Compound & Space group & Case & observed & Theory & Remark & Result \\
\hline
Ti$_3$CoS$_6$ & R$\bar{3}$ & neutral titanium vacancy (site 1 of 2), 30-atom cell & - & hybrid DFT (HSE06) & - & largest single-site spin moment (m$_{max}$) 2.084 μ_B \\
Sc6IrSb2 & P-62m & - & - & DFT (PBEsol) & - & lowest optical-branch frequency at the BZ center (negative for an imaginary mode) 46.67 1/cm \\
Y$_2$PtIn (110) surface & P4/mmm & 7.5 Å film & - & optB88-vdW & - & calculated bandgap 0.00 eV \\
cubic perovskite SrFeO3 & Pm-3m & N substituting for O, 1 in 24 & - & DFT (PBEsol) & - & density of states within about 0.4 eV of the Fermi energy 0.295 states/eV per atom; spin polarization ratio near the Fermi energy -11.85 %; net spin magnetic moment per cell 26.73 μ_B; largest single-site spin moment (m$_{max}$) 2.702 μ_B \\
CaRuAsF (100) surface & P4/nmm & 8.1 Å film & - & vdW-DF3-opt1 & doubtful: it includes the strain energy of another functional's geometry & specific surface energy 1.44 J m-2 \\
MgPdAuZn (110) surface & F$\bar{4}$3m & 13.3 Å film & - & DFT (r2SCAN) & - & average nearest-neighbor distance 2.677 Å; distance between the top and bottom atomic planes of the slab 11.40 Å; shortest interatomic distance 2.604 Å \\
NbRh (101) surface & P4/mmm & 4.6 Å film & bulk NbRh (L1_0, P4/mmm): band gap = 0 eV (a metal, no gap) & PBEsol+DMFT & - & calculated bandgap 0.00 eV \\
PdNi$_2$Ge$_2$ (010) surface & Pm & 5.5 Å film & - & DFT (r2SCAN) & - & density of states within about 0.2 eV of the Fermi energy 0.633 states/eV per atom \\
Nb$_2$Pd$_9$Zn & P4/mmm & neutral palladium vacancy (site 2 of 4), 24-atom cell, from the pure elements & - & DFT (PBEsol) & - & E$_f$ 2.41 eV \\
barite-type BaCrO$_4$ & - & tungsten at the chromium position, 1 in 8 & - & r2SCAN+rVV10 & doubtful: it includes the strain energy of another functional's geometry & ΔE$_{sub}$ -1.22 eV \\
CdHg$_2$ZnTe$_4$ & P$\bar{4}$2m & antimony at the zinc position, 1 in 4 & - & MACE-MPA-0 (machine-learned potential) & - & ΔE$_{sub}$ 1.84 eV \\
Mg$_4$In$_2$N (110) surface & I4$_1$/amd & 6.2 Å film & - & r2SCAN+rVV10 & - & specific surface energy 1.16 J m-2 \\
InGa3AsSb3 & Cm & - & - & DFT (r2SCAN) & - & density of states within about 0.2 eV of the Fermi energy 0.375 states/eV per atom \\
Ir$_8$Cu$_2$Al$_5$Ga & Amm2 & - & - & DFT (r2SCAN) & - & calculated density 14.58 g/cm³; average nearest-neighbor distance 2.565 Å; a 5.971 Å; cell parameter along the b axis 5.970 Å; length of lattice vector c 11.95 Å; mean nearest-neighbour (NN) distance of gallium for a coordination number of 8 2.586 Å \\
CrPd$_6$Sn & P4/mmm & neutral antisite palladium on the chromium sublattice, 32-atom cell, from the pure elements & - & mBEEF & doubtful: it includes the strain energy of another functional's geometry & E$_f$ 0.57 eV \\
ZrNbZn$_6$ & P4/mmm & neutral zirconium vacancy, 32-atom cell & - & DFT (r2SCAN) & - & mean outward NN displacement Δr around the defect -0.103 Å; greatest distance moved by any host atom 0.132 Å \\
Hf$_3$Rh$_2$NiGa$_3$ (10$\bar{1}$0) surface & P$\bar{6}$2m & 6.1 Å film & - & DFT (PBEsol) & - & work function φ 4.06 eV \\
KLi$_2$As (11$\bar{2}$0) surface & R$\bar{3}$m & 11.0 Å film & - & rev-vdW-DF2 & - & calculated bandgap 0.40 eV \\
SrAl$_{12}$ & I4/mmm & - & - & HISS & - & density of states within about 0.4 eV of the Fermi energy 0.351 states/eV per atom \\
TiSnTaSe6 & P3m1 & As substituting for Se (site 6 of 6), 1 in 24 & - & rVV10 & - & density of states within about 0.4 eV of the Fermi energy 0.400 states/eV per atom \\
TiBr$_2$ & C2/m & sheet, 4 layers & - & CHGNet 0.3.0+D3(BJ) (machine-learned potential) & - & cleavage energy 0.38 J m-2 \\
ZrAg$_5$ (110) surface & P4/mmm & 8.3 Å film & - & DFT (r2SCAN) & - & density of states within about 0.2 eV of the Fermi energy 0.572 states/eV per atom \\
Ti$_4$AlSb (110) surface & C2/m & 13.6 Å film & - & vdW-DF2 & - & work function φ 3.49 eV \\
Hf3Cr2N5 & I4/mmm & (110) surface, 8.8 Å film & - & DFT (PBEsol) & doubtful & spin polarization ratio near the Fermi energy 3.52 % \\
MgCdSeTe & R3m & (11-20) surface, 11.0 Å film & - & hybrid DFT (HSE06) & - & calculated bandgap 2.51 eV \\
Hf$_2$SnSe$_6$ & - & neutral selenium vacancy in a sheet, 36-atom cell & - & HSEsol & - & calculated maximum gap around the Fermi energy 1.042 eV; calculated E$_{gap}$ (HOMO-LUMO) 1.042 eV \\
SrSnTeO$_6$ (11$\bar{2}$0) surface & P312 & 5.3 Å film & - & rVV10 & doubtful: it includes the strain energy of another functional's geometry & specific surface energy 1.18 J m-2 \\
Ga$_2$BAs$_2$Sb (100) surface & Imm2 & 5.8 Å film & - & HSEsol+SOC & - & ionisation energy 5.49 eV \\
Ca3Al2O6 & I4/mmm & - & Ca3Al2O6 (Pa-3): formation enthalpy = -861 kcal/mol (298 K) & DFT (r2SCAN) & - & E$_f$ -3.25 eV per atom \\
CuAuAl$_2$Se$_4$ & I$\bar{4}$ & - & - & WC & - & calculated bandgap 0.52 eV \\
MgCd$_3$S$_2$Se$_2$ & R3m & silver at the magnesium position, 1 in 4 & - & hybrid DFT (HSE06) & - & calculated maximum gap around the Fermi energy 1.666 eV; calculated E$_{gap}$ (HOMO-LUMO) 0.000 eV; largest single-site spin moment (m$_{max}$) 0.252 μ_B \\
ordered Mg$_{0.5}$Cd$_{0.5}$O (010) surface & Pmmn & 6.7 Å film & - & hybrid DFT (HSE06) & - & ionisation energy 5.70 eV \\